According to r2SCAN meta-GGA, the (100) surface of Ga5As2Sb3 [Imm2] (6.3 Å film) has a surface energy of 0.62 J/m².
According to SevenNet-0 (machine-learned potential), the (001) surface of HfTi4N5 [Immm] (15.3 Å film) has a surface energy of 2.46 J/m².